Computed values

| compound | symmetry | system | theory | remark | result |
|---|---|---|---|---|---|
| In₂AlGaSe₆ | P1 | +2.25% uniaxial strain along [001] | r²SCAN | - | E(ε) − E(0) 2.238 meV/atom; σ_uniaxial (tensile > 0) 1.210 GPa |
| Mn₂Cu₉Sb | P4/mmm | at 3 GPa | OFR2 | - | net magnetic moment μ 0.7 μB/atom |
| Ag2MnGeSe4 | I-42m | - | PET-OMat-S (machine-learned potential) | without LO-TO splitting | ω_max(Γ) 243 1/cm |
| Hf3Ga2 | P4/mbm | - | GGA-PBEsol | - | near-Fermi-level density of states (DOS, window half-width ≈ 0.2 eV) 1.034 states/eV per atom; isotropic shear modulus μ (Hill approximation) 76.53 GPa; VRH Young's modulus 192.2 GPa; elastic constant C11 237.2 GPa; elastic constant C12 67.85 GPa; elastic constant C13 102.9 GPa |
| CO₂ (carbon dioxide) | P4₂/mnm | at 1.5 GPa | MS2 | doubtful | directionally averaged hole effective mass (harmonic mean) 2.530 m_e |
| CoNi₂Al₃ | P3̄m1 | - | GGA-PBEsol | - | atomic volume 12 Å^3/atom |
| C₁₂H₈AgN₅O₃ | C2 | - | r²SCAN+D3(BJ) | - | minimum optical phonon frequency ω_min at the Γ point (imaginary modes negative) 19.22 1/cm |
| LaCoNb2O7Br | P4/mmm | +0.75% biaxial strain in the (001) plane | HSE | - | net magnetic moment μ 0.2 μB/atom |